Calculations on a (110) surface slab of YScN2 (around 10 Å thick, {100} surface in the parent cubic setting, substitutional Al on the outermost Y sites) with DFT-LDA yield an electron affinity of 4.6 eV.